## InAlP2 (P-4m2, #115), Nb_In
r2SCAN results
distance from the Nb atom to its nearest neighbour, P (charge -1): 2.49 Å
displacement of the Nb atom from the lattice site (charge -1): 0.02 Å